Computed values

crystal, symmetry, system, theory, remark, substitution energy E_sub [eV]
SiO2, "I-42d, No. 122", "gold on the silicon site, 1 in 16", PBEsol, -, 11.82
CaAu8Al4, "C2/m, No. 12", "germanium on the aluminum site, 1 in 8", r²SCAN+D3(BJ)-ATM, -, 1.39
Sr2RhPt3Si4, "P-4m2, No. 115", "europium on the strontium site, 1 in 8", HSE06, -, -0.31
Ga3Al4P7, "Imm2, No. 44", "indium on the aluminum site (site 1 of 2), 1 in 8", r²SCAN+SOC, -, 0.84
HgZn7S7Te, Pm, "Ag substituting for Zn (site 7 of 7), 1 in 14", HSE06, doubtful: it includes the strain energy of another functional's geometry, 1.84
Mo3B2, P4/mbm, "Cu substituting for Mo (12-fold site), 1 in 18", WC, doubtful: it includes the strain energy of another functional's geometry, 0.24
Sr5Ca2, "C2/m, No. 12", "lanthanum on the calcium site, 1 in 8", PET-OMat-S (machine-learned potential), -, 0.53
Ir3PtGe4, Pm, "Cu substituting for Ir (site 1 of 3), 1 in 12", rev-vdW-DF2, doubtful: it includes the strain energy of another functional's geometry, 0.11
Cu3AsS4, "P-43m, No. 215", "palladium on the arsenic site, 1 in 4", PBEsol, -, 0.09
Ba2In5Al3, "C222, No. 21", "tin on the aluminum site (5-fold site), 1 in 9", SG4, doubtful: it includes the strain energy of another functional's geometry, -0.23
Ca2Rh3Pt, "R-3m, No. 166", "strontium on the calcium site, 1 in 8", PBEsol, -, 0.50
MgLa4Ru, "F-43m, No. 216", "manganese on the ruthenium site, 1 in 4", PET-OMat-S (machine-learned potential), -, 1.69
W6IrAl, "Pm-3, No. 200", "mercury on the aluminum site, 1 in 4", SCAN, doubtful: it includes the strain energy of another functional's geometry, 3.02
Sc4SeS3, Cmmm, "Cl substituting for S (site 1 of 2), 1 in 12", r²SCAN+SOC, doubtful: it includes the strain energy of another functional's geometry, 2.09
Sr2AgCu3As4, C222, "Li substituting for Cu (4-fold site), 1 in 9", r²SCAN+D3(BJ), -, -1.34
InGaO3 II, -, "nickel on the gallium site, 1 in 8", LDA, doubtful: it includes the strain energy of another functional's geometry, 3.83